First-principles data

We ran MS1 on Sn2PbSi (space group R3m, rhombohedral) and found that its atomic volume is 32 Å³ per atom.